Simulation summary

At the PBE level, hexagonal Ti$_2$NCl (P$\bar{6}$m2, no. 187) (at the lattice parameters of Ti$_2$NBr) shows a mean nearest-neighbor separation of 2.333 Å and a mean Cl-site bond distance (CN = 6) of 2.699 Å.
At the PBEsol level, monoclinic BiMnS$_2$Cl (C2/m, no. 12) (+3% (001) biaxial strain, out-of-plane dimension fixed) shows an electron band mass of 0.55 m0.